DFT (PBEsol) gives the (100) surface of Mn2FeGe (Ama2) (8.2 Å film) a mean distance to the nearest neighbour of 2.423 Å, a distance between the film's outermost nuclei of 6.538 Å and a shortest distance between two atoms of 2.353 Å.